Formula & Case & Functional & Remark & Thermodynamic charge-state transition energy (-1/-2) measured from the valence band top of 4H-SiC [eV] \\
\hline
interstitial C near the interface of nitrided SiO2 on the polar faces of 4H-SiC & 0.6 Å into the amorphous SiO2 from interface 2, the C face, (000-1), of 4H-SiC against nitrided SiO2, bonded to 1 C + 3 Si at charge +2, bonded to 1 C + 2 Si at charge -4 & TASK & one site in one model; one charge is only metastable; includes a wider rearrangement of the stack; its rebonding leaves an atom further out short of a bond; the defect moves or rebonds away from this site; the same calculation in HSE06 missed its lab check & 3.06 \\